Calculated properties

formula; space group; system; functional; ionization potential (IP) [eV]
(11-20) BaZnGe surface; #194; slab thickness = 8.8 Å; PBEsol; 3.0
(100) Ag2Ga2SSe3 surface; #5; slab thickness = 5.4 Å; GAM; 5.8